DFT results

According to HSE06 with spin–orbit coupling, Si0.15625Ge0.84375/Si0.8125Ge0.1875 on Si0.75Ge0.25(001) has a conduction-band offset (Si<sub>0.8125</sub>Ge<sub>0.1875</sub> minus Si<sub>0.15625</sub>Ge<sub>0.84375</sub>) of -0.326 eV, a valence-band offset (Si<sub>0.15625</sub>Ge<sub>0.84375</sub> minus Si<sub>0.8125</sub>Ge<sub>0.1875</sub>) of 0.660 eV, a calculated band gap of Si<sub>0.15625</sub>Ge<sub>0.84375</sub> of 0.673 eV and a calculated band gap of Si<sub>0.8125</sub>Ge<sub>0.1875</sub> of 1.01 eV.

At the HSE06 with spin–orbit coupling level, the Hg<sub>0.375</sub>Zn<sub>0.625</sub>S<sub>0.25</sub>Te<sub>0.75</sub>/MgS interface (substrate: Zn<sub>0.5625</sub>Cd<sub>0.4375</sub>Se(001)) shows a conduction-band offset (MgS minus Hg<sub>0.375</sub>Zn<sub>0.625</sub>S<sub>0.25</sub>Te<sub>0.75</sub>) of 1.01 eV, a valence-band offset (Hg<sub>0.375</sub>Zn<sub>0.625</sub>S<sub>0.25</sub>Te<sub>0.75</sub> minus MgS) of 2.47 eV, a calculated band gap of Hg<sub>0.375</sub>Zn<sub>0.625</sub>S<sub>0.25</sub>Te<sub>0.75</sub> of 0.822 eV and a calculated band gap of MgS of 4.31 eV.

According to HSE06 with spin–orbit coupling, the In<sub>0.5625</sub>Ga<sub>0.4375</sub>As<sub>0.0625</sub>Sb<sub>0.9375</sub>/AlSb interface (substrate: In<sub>0.125</sub>Al<sub>0.875</sub>Sb(001)) has a conduction-band offset (AlSb minus In<sub>0.5625</sub>Ga<sub>0.4375</sub>As<sub>0.0625</sub>Sb<sub>0.9375</sub>) of 0.774 eV, a valence-band offset (In<sub>0.5625</sub>Ga<sub>0.4375</sub>As<sub>0.0625</sub>Sb<sub>0.9375</sub> minus AlSb) of 0.499 eV, a calculated band gap of In<sub>0.5625</sub>Ga<sub>0.4375</sub>As<sub>0.0625</sub>Sb<sub>0.9375</sub> of 0.190 eV and a calculated band gap of AlSb of 1.46 eV.

At the a dielectric-dependent hybrid with spin–orbit coupling level, the β-Ga<sub>2</sub>O<sub>3</sub>/β-Al<sub>1.5</sub>Ga<sub>0.5</sub>O<sub>3</sub> interface (substrate: β-Al<sub>0.5</sub>Ga<sub>1.5</sub>O<sub>3</sub>(−201)) shows a conduction-band offset (β-Al<sub>1.5</sub>Ga<sub>0.5</sub>O<sub>3</sub> minus β-Ga<sub>2</sub>O<sub>3</sub>) of 1.24 eV, a calculated band gap of β-Ga<sub>2</sub>O<sub>3</sub> of 5.16 eV and a calculated band gap of β-Al<sub>1.5</sub>Ga<sub>0.5</sub>O<sub>3</sub> of 6.79 eV.

At the HSE06 with spin–orbit coupling level, In0.5Ga0.5As/In0.9375Ga0.0625As0.3125P0.6875 on InP(001) shows a conduction-band offset (In<sub>0.9375</sub>Ga<sub>0.0625</sub>As<sub>0.3125</sub>P<sub>0.6875</sub> minus In<sub>0.5</sub>Ga<sub>0.5</sub>As) of 0.140 eV, a valence-band offset (In<sub>0.5</sub>Ga<sub>0.5</sub>As minus In<sub>0.9375</sub>Ga<sub>0.0625</sub>As<sub>0.3125</sub>P<sub>0.6875</sub>) of 0.246 eV, a calculated band gap of In<sub>0.5</sub>Ga<sub>0.5</sub>As of 0.652 eV and a calculated band gap of In<sub>0.9375</sub>Ga<sub>0.0625</sub>As<sub>0.3125</sub>P<sub>0.6875</sub> of 1.04 eV.

At the HSE06 with spin–orbit coupling level, the In<sub>0.5</sub>Ga<sub>0.5</sub>As/AlP interface (substrate: Al<sub>0.5</sub>Ga<sub>0.5</sub>As(110)) shows a conduction-band offset (AlP minus In<sub>0.5</sub>Ga<sub>0.5</sub>As) of 0.135 eV, a valence-band offset (In<sub>0.5</sub>Ga<sub>0.5</sub>As minus AlP) of 1.13 eV, a calculated band gap of In<sub>0.5</sub>Ga<sub>0.5</sub>As of 0.779 eV and a calculated band gap of AlP of 2.04 eV.

According to HSE06 with spin–orbit coupling, the Zn<sub>0.5</sub>Cd<sub>0.5</sub>Se/MgSe<sub>0.875</sub>Te<sub>0.125</sub> interface (substrate: Zn<sub>0.625</sub>Cd<sub>0.375</sub>Se(001)) has a conduction-band offset (MgSe<sub>0.875</sub>Te<sub>0.125</sub> minus Zn<sub>0.5</sub>Cd<sub>0.5</sub>Se) of 0.904 eV, a valence-band offset (Zn<sub>0.5</sub>Cd<sub>0.5</sub>Se minus MgSe<sub>0.875</sub>Te<sub>0.125</sub>) of 0.341 eV, a calculated band gap of Zn<sub>0.5</sub>Cd<sub>0.5</sub>Se of 1.74 eV and a calculated band gap of MgSe<sub>0.875</sub>Te<sub>0.125</sub> of 2.99 eV.

At the HSE06 with spin–orbit coupling level, In0.375Ga0.625As/In0.5625Al0.4375P on In0.375Ga0.625As(001) shows a conduction-band offset (In<sub>0.5625</sub>Al<sub>0.4375</sub>P minus In<sub>0.375</sub>Ga<sub>0.625</sub>As) of 0.625 eV, a valence-band offset (In<sub>0.375</sub>Ga<sub>0.625</sub>As minus In<sub>0.5625</sub>Al<sub>0.4375</sub>P) of 0.606 eV, a calculated band gap of In<sub>0.375</sub>Ga<sub>0.625</sub>As of 0.743 eV and a calculated band gap of In<sub>0.5625</sub>Al<sub>0.4375</sub>P of 1.97 eV.

According to HSE06 with spin–orbit coupling, the In<sub>0.125</sub>Al<sub>0.125</sub>Ga<sub>0.75</sub>As/In<sub>0.4375</sub>Al<sub>0.5625</sub>P interface (substrate: GaAs(001)) has a conduction-band offset (In<sub>0.4375</sub>Al<sub>0.5625</sub>P minus In<sub>0.125</sub>Al<sub>0.125</sub>Ga<sub>0.75</sub>As) of 0.107 eV, a valence-band offset (In<sub>0.125</sub>Al<sub>0.125</sub>Ga<sub>0.75</sub>As minus In<sub>0.4375</sub>Al<sub>0.5625</sub>P) of 0.789 eV, a calculated band gap of In<sub>0.125</sub>Al<sub>0.125</sub>Ga<sub>0.75</sub>As of 1.28 eV and a calculated band gap of In<sub>0.4375</sub>Al<sub>0.5625</sub>P of 2.18 eV.

According to HSE06 with spin–orbit coupling, the In<sub>0.125</sub>Ga<sub>0.875</sub>Sb/AlAs<sub>0.3125</sub>Sb<sub>0.6875</sub> interface (substrate: In<sub>0.75</sub>Ga<sub>0.25</sub>As(001)) has a conduction-band offset (AlAs<sub>0.3125</sub>Sb<sub>0.6875</sub> minus In<sub>0.125</sub>Ga<sub>0.875</sub>Sb) of 0.215 eV, a valence-band offset (In<sub>0.125</sub>Ga<sub>0.875</sub>Sb minus AlAs<sub>0.3125</sub>Sb<sub>0.6875</sub>) of 0.729 eV, a calculated band gap of In<sub>0.125</sub>Ga<sub>0.875</sub>Sb of 0.531 eV and a calculated band gap of AlAs<sub>0.3125</sub>Sb<sub>0.6875</sub> of 1.48 eV.

According to HSE06 with spin–orbit coupling, the GaN/In<sub>0.25</sub>Ga<sub>0.75</sub>N interface (substrate: In<sub>0.125</sub>Ga<sub>0.875</sub>N(0001)) has a conduction-band offset (In<sub>0.25</sub>Ga<sub>0.75</sub>N minus GaN) of -0.568 eV, a calculated band gap of GaN of 3.04 eV and a calculated band gap of In<sub>0.25</sub>Ga<sub>0.75</sub>N of 2.29 eV.

At the HSE06 with spin–orbit coupling level, GaAs0.375Sb0.625/In0.1875Al0.8125As0.9375Sb0.0625 on InP(001) shows a conduction-band offset (In<sub>0.1875</sub>Al<sub>0.8125</sub>As<sub>0.9375</sub>Sb<sub>0.0625</sub> minus GaAs<sub>0.375</sub>Sb<sub>0.625</sub>) of 0.226 eV, a valence-band offset (GaAs<sub>0.375</sub>Sb<sub>0.625</sub> minus In<sub>0.1875</sub>Al<sub>0.8125</sub>As<sub>0.9375</sub>Sb<sub>0.0625</sub>) of 0.783 eV, a calculated band gap of GaAs<sub>0.375</sub>Sb<sub>0.625</sub> of 0.648 eV and a calculated band gap of In<sub>0.1875</sub>Al<sub>0.8125</sub>As<sub>0.9375</sub>Sb<sub>0.0625</sub> of 1.66 eV.

According to HSE06 with spin–orbit coupling, InAs/In0.5625Al0.4375As0.875Sb0.125 on In0.75Al0.25As(001) has a conduction-band offset (In<sub>0.5625</sub>Al<sub>0.4375</sub>As<sub>0.875</sub>Sb<sub>0.125</sub> minus InAs) of 0.559 eV, a valence-band offset (InAs minus In<sub>0.5625</sub>Al<sub>0.4375</sub>As<sub>0.875</sub>Sb<sub>0.125</sub>) of 0.123 eV, a calculated band gap of InAs of 0.316 eV and a calculated band gap of In<sub>0.5625</sub>Al<sub>0.4375</sub>As<sub>0.875</sub>Sb<sub>0.125</sub> of 0.998 eV.

At the a dielectric-dependent hybrid with spin–orbit coupling level, Ca0.5Pb0.5TiO3/NaSbO3 on LSAT(001) (remark: this method failed a lab check: barrier for electrons) shows a conduction-band offset (NaSbO<sub>3</sub> minus Ca<sub>0.5</sub>Pb<sub>0.5</sub>TiO<sub>3</sub>) of -1.00 eV.

According to HSE06 with spin–orbit coupling, the In<sub>0.25</sub>Ga<sub>0.75</sub>As/In<sub>0.5</sub>Al<sub>0.4375</sub>Ga<sub>0.0625</sub>P interface (substrate: GaAs(001)) has a conduction-band offset (In<sub>0.5</sub>Al<sub>0.4375</sub>Ga<sub>0.0625</sub>P minus In<sub>0.25</sub>Ga<sub>0.75</sub>As) of 0.422 eV, a valence-band offset (In<sub>0.25</sub>Ga<sub>0.75</sub>As minus In<sub>0.5</sub>Al<sub>0.4375</sub>Ga<sub>0.0625</sub>P) of 0.825 eV, a calculated band gap of In<sub>0.25</sub>Ga<sub>0.75</sub>As of 0.950 eV and a calculated band gap of In<sub>0.5</sub>Al<sub>0.4375</sub>Ga<sub>0.0625</sub>P of 2.20 eV.

According to HSE06 with spin–orbit coupling, the Si<sub>0.84375</sub>Ge<sub>0.15625</sub>/Si interface (substrate: Si(110)) has a conduction-band offset (Si minus Si<sub>0.84375</sub>Ge<sub>0.15625</sub>) of -0.0412 eV, a valence-band offset (Si<sub>0.84375</sub>Ge<sub>0.15625</sub> minus Si) of 0.171 eV, a calculated band gap of Si<sub>0.84375</sub>Ge<sub>0.15625</sub> of 0.993 eV and a calculated band gap of Si of 1.12 eV.